| formula | system | functional | remark | thermochemical onset at 0 K [eV] |
|---|---|---|---|---|
| gas-phase dissociative electron attachment e⁻ + CoCp(thf) → CoCp⁻ + THF | thf: tetrahydrofuran | PBE0-D3(BJ)//ωB97X-D3(BJ) | not checked against measurements; a structure keeps a stray imaginary mode | 0.24 |